Computed values

Task: estimate the rev-vdW-DF2 result for WSSe (Se-W-S upward) sliding atop WSSe (S-W-Se upward) from AbA BcB to AbA CaC stacking (P = 8 GPa along the layer normal, ABC notation starting at the bottom, uppercase for anion sites) (remark: the same calculation in r2SCAN+rVV10 missed its lab check; sensitive to the choice of valence shells).
Answer: FK-model width of a shear domain boundary 2.12 nm

Q: What does optB88-vdW//rev-vdW-DF2 give for the reaction Al(CH3CH(CH2)CH3)(acac)* → Al(acac)* + CH3CH(CH2)CH3* on Al/Cu-terminated θ-CuAl2(101) (acac: acetylacetonate) (remark: the same calculation in rev-vdW-DF2 missed its lab check)?
A: The reaction barrier measured from the adsorbed reactant is 1.11 eV.